Task: estimate the PBEsol ΔSCF on r²SCAN+rVV10 geometries result for a Mo atom (in C6H6Mo; bonded to 6 C, and to O and 3 Mo of the surface) of reacted Mo(C6H6)2 (split into C6H6Mo (on Mo and O) and C6H6 (with no bond to the surface)) on 0.5 ML O(3-fold hollow)/Mo(110)-(2×1) (surface coverage 0.89 nm⁻²) (remark: its lab check passed, but had no case like this; other products may be lower; less sure for a transition metal in a compound).
Answer: binding energy of the Mo 3d5/2 photoemission line (zero at the Fermi level, calibrated using one measured line) 227.58 eV and ΔBE(Mo 3d5/2) vs. the substrate peak -0.31 eV